Ti6ZnAs2 (P-62m, #189) by HSE12s => density of states N(E) averaged over approximately E_F ± 0.2 eV 0.584 states/eV per atom
In3GaPSb3 (Cm), (010) surface, 11.1 Å film by GAM => CBM depth below vacuum 3.87 eV